NbCo3Al2 in P4/mmm, Ge replacing Al, 1 in 8
functional: HSE
density of states within about 0.4 eV of the Fermi level: 0.294 states/eV per atom

ordered In0.875Ga0.125Se in R3m
functional: rMS-RPBEl
mean electron mass: 0.13 electron masses

YWN3(010) in Pmc21, 5.9 Å film
functional: r²SCAN
computed smallest direct gap: 2.404 eV

In2GaAl2As5 in Imm2, neutral Al antisite on the As site (site 1 of 5), 30-atom cell, from the pure elements
functional: GGA-PBEsol
remark: doubtful
defect formation energy: 2.97 eV

Ag2SeO4(001) in Fddd, 12.5 Å film
functional: r2SCAN+D3(BJ)
electron affinity: 5.40 eV

Ru3B(110) in Cmcm, 8.0 Å film
functional: optB88-vdW
density of states within about 0.2 eV of the Fermi level: 1.093 states/eV per atom

Pt3TeS4Se, two-dimensional crystal
functional: GGA-PBEsol
remark: doubtful
electron affinity: 3.99 eV

ordered InP0.375As0.625 in P3m1, neutral As monovacancy (site 4 of 5), 48-atom cell
functional: HSE03
remark: doubtful
net spin moment of the cell: 0.999 μB

Ga8N3As4Sb in P3m1
functional: r²SCAN
density of states within about 0.4 eV of the Fermi level: 0.091 states/eV per atom

CV2 in P-3m1, Ge replacing C, 1 in 9
functional: r²SCAN
density of states within about 0.4 eV of the Fermi level: 0.616 states/eV per atom

CePd2Al3In5 in Cm
functional: HSE
density of states within about 0.4 eV of the Fermi level: 0.213 states/eV per atom
spin polarisation near the Fermi level: 0.00 %
largest spin moment on one atom: 1.008 μB

Hf3Nb2Mo3C4 in P3m1, W replacing Mo (site 2 of 3), 1 in 12
functional: r²SCAN
density of states within about 0.4 eV of the Fermi level: 0.656 states/eV per atom

Mg2SbAsTe4Br2 in Cm
functional: AM05
hole mass (harmonic mean over directions): 0.527 m_e
energy of mixing from MgSbTe2Br and MgAsTe2Br in the C2/m structure: 1.866 meV/atom

Ga2NAs in Pm
functional: HISS
density of states within about 0.4 eV of the Fermi level: 0.046 states/eV per atom

Sn2Ge6Se7Te in Pm, neutral Ge monovacancy (site 5 of 6), 32-atom cell, from the pure elements
functional: rVV10
remark: doubtful: the cells may differ in a second way, such as a distortion that only some of them made, so their differences needn't come from the stated change
defect formation energy: 1.20 eV

orthorhombic CaVO3(100), 10.6 Å film
functional: r²SCAN
net moment: 0.20 μB per atom

NbO in Pm-3m, Ce substituting for Nb, 1 in 12
functional: HSE
substitution energy: 0.12 eV

Li2RaSnSe4 in I-42m
functional: r²SCAN
energy of formation: -1.35 eV per atom

BaCaPt in P4/nmm
functional: WC
remark: doubtful: it includes the strain energy of another functional's geometry
energy of formation: -0.63 eV per atom

Hf4ZnInN2 in P-6m2, neutral In antisite on the Zn site, 32-atom cell, from the pure elements
functional: GGA-PBEsol
defect formation energy: -0.32 eV

MoFe4(110) in I4/m, 13.5 Å film
functional: GGA-PBEsol
computed band gap: 0.00 eV

MgSnBi2 in I-42d, (110) surface, 11.9 Å film
functional: r²SCAN
surface energy: 0.40 J/m²

Pd2Ni(100) in C2/m, 9.8 Å film
functional: TASK
work function: 4.23 eV

K4AuCuAs2 in C2/m
functional: HSE
computed widest gap near the Fermi level: 1.699 eV
computed gap between filled and empty levels: 1.699 eV